Calculated properties

We ran r²SCAN on the Hf-Pt-Sn compound Hf<sub>6</sub>PtSn<sub>2</sub> (P-62m, No. 189) and found that its minimum Hf–Pt interatomic distance is 2.68 angstrom and its minimum Hf–Sn interatomic distance is 3.00 angstrom.

When the Ti-Cr-Mn compound TiCrMn<sub>2</sub> (Fm-3m, No. 225) is calculated with r²SCAN, the minimum Cr–Mn interatomic distance is 2.63 angstrom and the minimum Ti–Mn interatomic distance is 2.63 angstrom.

We ran r2SCAN+rVV10 on CsTlSe<sub>4</sub> (cesium thallium selenide) (Cm, No. 8) and found that its Se–Se nearest-neighbor distance is 2.34 angstrom, its minimum Tl–Se interatomic distance is 3.10 angstrom and its minimum Cs–Se interatomic distance is 3.62 angstrom.

When C5H4O2N2 (P21) is calculated with r2SCAN+rVV10, the minimum H–O interatomic distance is 1.04 angstrom, the minimum C–H interatomic distance is 1.08 angstrom, the minimum C–O interatomic distance is 1.22 angstrom and the minimum C–N interatomic distance is 1.33 angstrom.

When HfTi<sub>2</sub>GaC (hafnium titanium gallium carbide) (P4/mmm, No. 123) is calculated with r²SCAN, the minimum Ti–C interatomic distance is 2.08 angstrom, the minimum Hf–C interatomic distance is 2.23 angstrom and the minimum Hf–Ga interatomic distance is 2.93 angstrom.

When YSc<sub>2</sub>InO (yttrium scandium indium oxide) (P4/mmm, No. 123) is calculated with r²SCAN, the minimum Sc–O interatomic distance is 2.24 angstrom, the minimum Y–O interatomic distance is 2.36 angstrom and the minimum Y–In interatomic distance is 3.17 angstrom.

We ran r2SCAN+rVV10 on Y<sub>5</sub>Ga<sub>2</sub>Sb<sub>2</sub> (yttrium gallium antimonide) (Cmce, No. 64) and found that its Ga–Ga nearest-neighbor distance is 2.77 angstrom, its minimum Y–Ga interatomic distance is 3.05 angstrom and its minimum Y–Sb interatomic distance is 3.13 angstrom.

When the Na-Cd-Sn compound Na<sub>6</sub>CdSn<sub>2</sub> (C2/m, No. 12) is calculated with r²SCAN, the minimum Cd–Sn interatomic distance is 2.74 angstrom, the minimum Na–Sn interatomic distance is 3.17 angstrom, the minimum Na–Cd interatomic distance is 3.20 angstrom and the Na–Na nearest-neighbor distance is 3.21 angstrom.

When the Ba-Mg-Zn-Al compound BaMgZn<sub>2</sub>Al (I-4m2, No. 119) is calculated with r²SCAN, the Zn–Zn nearest-neighbor distance is 2.69 angstrom, the minimum Mg–Zn interatomic distance is 2.74 angstrom, the minimum Zn–Al interatomic distance is 2.74 angstrom and the minimum Ba–Zn interatomic distance is 3.50 angstrom.

When the Y-Sn compound YSn (Cmcm, No. 63) is calculated with r²SCAN, the Sn–Sn nearest-neighbor distance is 3.02 angstrom and the minimum Y–Sn interatomic distance is 3.11 angstrom.

We ran r²SCAN on YNiBN (P4/nmm) and found that its minimum B–N interatomic distance is 1.46 angstrom, its minimum Ni–B interatomic distance is 2.12 angstrom and its minimum Y–N interatomic distance is 2.36 angstrom.

When KF<sub>4</sub> (potassium fluoride) (P4/mbm, No. 127) is calculated with r²SCAN, the F–F nearest-neighbor distance is 1.40 angstrom and the minimum K–F interatomic distance is 2.73 angstrom.

We ran r²SCAN on Zn<sub>2</sub>TeF<sub>8</sub> (C2/m, No. 12) and found that its minimum Zn–F interatomic distance is 1.96 angstrom and its minimum Te–F interatomic distance is 2.08 angstrom.

We ran r²SCAN on the Pt-Zn-Ga compound Pt<sub>4</sub>Zn<sub>3</sub>Ga (I4/mmm, No. 139) and found that its minimum Pt–Ga interatomic distance is 2.66 angstrom and its minimum Pt–Zn interatomic distance is 2.66 angstrom.

When BaLaPdS<sub>3</sub> (barium lanthanum palladium sulfide) (Cmcm, No. 63) is calculated with r2SCAN+rVV10, the minimum Pd–S interatomic distance is 2.42 angstrom, the minimum La–S interatomic distance is 2.86 angstrom and the minimum Ba–S interatomic distance is 3.14 angstrom.

We ran r²SCAN on ordered Hf<sub>0.5</sub>Zr<sub>0.5</sub>Ru (P4/mmm, No. 123) and found that its minimum Hf–Ru interatomic distance is 2.81 angstrom and its minimum Zr–Ru interatomic distance is 2.81 angstrom.